WCrMnGa [F4̄3m, no. 216] / r²SCAN / saturation magnetization: 0.45 T / spin polarisation at the Fermi level: -99 %